When tetragonal Pt5LiAg2 [I4/mmm, No. 139] is calculated with PET-MAD-S 1.6 (machine-learned potential), the ΔE_f is -0.20 eV atom⁻¹.
When tetragonal NbRu2Al3 [P4/mmm, No. 123] is calculated with LDA, the ΔE_f is -0.52 eV atom⁻¹.
When trigonal ordered Mg0.125Hg0.5Zn0.375Se [P3m1, No. 156] is calculated with PET-MAD-S 1.6 (machine-learned potential), the ΔE_f is -0.61 eV atom⁻¹.
We ran PBEsol on rhombohedral Mg4Rh2IrAu [R-3m, No. 166] and found that its ΔE_f is -0.43 eV atom⁻¹.
When cubic Rh7Au [Fm-3m, No. 225] is calculated with LDA, the ΔE_f is 0.13 eV atom⁻¹.
When monoclinic PbMgSeTe [P2/m, No. 10] is calculated with vdW-DF2, the ΔE_f is -0.78 eV atom⁻¹.
When In4SnC2Se [P-6m2] is calculated with LDA (remark: doubtful: it includes the strain energy of another functional's geometry), the ΔE_f is 0.57 eV atom⁻¹.
When hexagonal VMnCo6 [P-6m2, No. 187] is calculated with HSE06 (remark: doubtful: it includes the strain energy of another functional's geometry), the ΔE_f is 0.88 eV atom⁻¹.